First-principles data

Crystal & Symmetry & Method & Enthalpy of formation [eV atom⁻¹] \\
\hline
orthorhombic CBTSe & Ama2 & HSE06 & -0.91 \\
Cu2SnSeS2 & Cc & r2SCAN+rVV10 & -0.40 \\
monoclinic Zr₇GeMo₁₆O₆₄ & C2/m & rev-vdW-DF2 & -2.40 \\
orthorhombic zirconium nitride (Zr₃N₂) & Fddd & r2SCAN+rVV10 & -1.66 \\